Computed values

* wurtzite AlN (P63mc), Zr on Al's site next to a vacancy of Al, charge +1, spin 3/2, about Cs symmetry, nucleus: Al with 4 N at 1.85 to 1.89 Å, 3.83 Å from the atom with the most spin, mean of 2 alike: PBEsol on HSE06 geometries (remark: the ground state is unsure; the isotropic part lacks core polarization) isotropic hyperfine parameter a for ²⁷Al -7.24 MHz, b(²⁷Al) = (A$_{∥}$ − A$_{iso}$)/2 0.43 MHz